| crystal | symmetry | method | E_f [eV atom⁻¹] |
|---|---|---|---|
| Ta2Ni2GeSi | Pmc21 | DFT (r2SCAN) | -0.6 |